Computed values

Task: estimate the PBEsol+DMFT result for the (101) tetragonal Mn2FeAl3 surface [P4/mmm] (t_film = 5.4 Å).
Answer: maximum long-time d-shell magnetic moment in the paramagnetic phase 3.608 μ_B and largest instantaneous d-shell magnetic moment 3.731 μ_B

Q: What does TASK give for a barium-for-lutetium substitution (Ba_{Lu}) in rhombohedral LiLuC2O6 [R-3] (1 out of 4)?
A: The total spin magnetic moment of the cell is 0.997 μ_B and the largest local spin magnetic moment μ_spin is 0.057 μ_B.

Task: estimate the HSE result for a neutral oxygen vacancy (V_{O}) in cubic MgSc3O [Pm-3m] (40-atom supercell).
Answer: density of states within about 0.4 eV of the Fermi energy 0.534 states/eV per atom

Q: What does rVV10 give for orthorhombic UFeSi [Pnma]?
A: The density of states within about 0.4 eV of the Fermi energy is 1.532 states/eV per atom.